{"formula": "α-tin", "xc": "DFT-r2SCAN", "total solar absorptance of an opaque surface [%]": 53, "fraction of daylight transmitted by a 10-nm-thick film [%]": 29, "absorptive part ε_2 of the interband dielectric function averaged from 800 to 2500 nm": 13}
{"formula": "tetragonal Zr2Pd3Cu intermetallic", "sg": "P4mm", "xc": "DFT-r2SCAN", "Zr 4d partial density of states at the Fermi level per eV per Zr atom": 0.46, "Pd 4d partial density of states at the Fermi level per eV per Pd atom": 0.081, "Cu 3d partial density of states at the Fermi level per eV per Cu atom": 0.032}
{"formula": "orthorhombic Ni2Pt intermetallic", "sg": "Cmcm", "xc": "DFT-r2SCAN", "ħω_p [eV]": 5.49, "v_F,rms [×10⁵ m/s]": 3.51, "ρ_0λ product [×10⁻¹⁶ Ω m²]": 7.52, "plasma frequency along the direction where it is lowest [eV]": 5.32, "Drude plasma energy (maximum over directions) [eV]": 5.63, "electrical resistivity times electron mean free path (ρ·λ) for transport along the best axis [×10⁻¹⁶ Ω m²]": 6.99}
{"formula": "monoclinic Na2PaIrO6 (sodium protactinium iridium oxide)", "sg": "C2/m", "xc": "DFT-HSE06", "calculated electronic band gap [eV]": 0.93}
{"formula": "Y2PtAuGa4", "sg": "Amm2", "xc": "DFT-r2SCAN", "electronic density of states at the Fermi level N(E_F) [per eV per atom]": 0.23}
{"formula": "tetragonal TiVMo6 intermetallic", "sg": "P4/mmm", "xc": "DFT-r2SCAN", "magnitude of the V quadrupole coupling constant [MHz]": 0.362, "maximum vanadium nuclear quadrupole resonance (NQR) frequency [MHz]": 0.078}
{"formula": "monoclinic F4 Fe3 O2", "sg": "Pm", "xc": "r2SCAN+U", "average QTAIM charge of Fe [e]": 1.86, "average QTAIM charge of O [e]": -1.20, "average QTAIM charge of F [e]": -0.79}
{"formula": "K3CeSn2Se6", "sg": "C2/m", "xc": "r2SCAN+rVV10", "mean energy of the filled tin 5s states measured from the Fermi level [eV]": -5.71, "5p-projected electron count per Sn site in the occupied bands": 1.8, "4p-projected electron count per Se site in the occupied bands": 4.7, "mean energy of the filled selenium 4p states measured from the Fermi level [eV]": -2.30}
{"formula": "monoclinic Li3In3CrCl8 (lithium indium chromium chloride)", "sg": "C2/m", "xc": "r2SCAN+U", "electron effective mass m* [m_e]": 0.44}
{"formula": "Y3Sc2S7", "sg": "Cm", "xc": "DFT-r2SCAN", "elastic shear modulus [GPa]": 45.9, "elastic modulus (E) [GPa]": 117, "Poisson ratio": 0.27, "density [g/cm³]": 3.78, "B [GPa]": 85.7, "universal anisotropic index": 0.31}
{"formula": "orthorhombic Sm2PdO4 (samarium palladium oxide)", "sg": "Cmce", "xc": "DFT-r2SCAN", "remark": "4f levels left out", "E above hull [meV atom⁻¹]": 17, "density [g/cm³]": 8.01}
{"formula": "LiTlTcF6", "sg": "P-31c", "xc": "DFT-HSE06", "calculated minimum direct energy gap [eV]": 4.25}
{"formula": "cubic Ca6ThTe8 (calcium thorium telluride)", "sg": "Fm-3m", "xc": "r2SCAN+rVV10 shifted to the HSE06 gap", "589 nm absorption coefficient due to k-conserving transitions [per μm]": 0.00, "ideal PCE at 0.5 μm absorber thickness (direct transitions only) [%]": 11.1}
{"formula": "orthorhombic Y6MgZn2 intermetallic", "sg": "Immm", "xc": "DFT-r2SCAN", "volume-specific absorption cross-section σ_abs/V of a small sphere in H₂O (400–700 nm) [μm²/μm³]": 25, "volume-specific absorption cross-section σ_abs/V of a small sphere in H₂O (700–1350 nm) [μm²/μm³]": 5.6}
{"formula": "La8Si3Te4S", "sg": "R-3m", "xc": "r2SCAN+rVV10", "R at λ = 450 nm [%]": 32, "R at λ = 550 nm [%]": 29, "R at λ = 633 nm [%]": 30, "R at λ = 650 nm [%]": 30}
{"formula": "tetragonal Br2 Cl4 Cs2 W1", "sg": "I4/mmm", "xc": "r2SCAN+U+rVV10", "largest sphere-integrated spin magnetic moment [μ_B]": 1.26}